{"compound": "α-cristobalite SiO2(101) surface with 2.4 OSi(CH3)3 and 2.4 OH groups per nm²", "system": "C atom (in a molecule with no bond to the surface; bonded to 3 H and N; one of 2 alike) of intact adsorbed 1,3-dimethylimidazol-2-ylidene, coverage 0.61 × 10¹⁴ cm⁻²", "method": "PBEsol ΔSCF on r2SCAN+rVV10 geometries", "remark": "not checked against measurements; one of several forms of this termination", "core-level C 1s binding-energy shift (relative to C bonded to 3 H and N in gaseous IMe) [eV]": -0.62}
{"compound": "hydroxylated monoclinic HfO2(001), with 7.6 bridging OH per nm²", "system": "C atom (in C11H24N3Zr; bonded to 3 H and N; one of 5 alike) of reacted ZrCp(NMe2)3 (turned into C11H24N3Zr (with H from the slab, on Hf and O)), coverage 0.95 per nm²", "method": "HSE06 ΔSCF on r2SCAN+rVV10 geometries", "remark": "not checked against measurements; other products may be lower", "C 1s XPS peak shift on the binding-energy scale, referenced to the C site bonded to 3 H and N in the gas-phase ZrCp(NMe2)3 precursor [eV]": -0.01}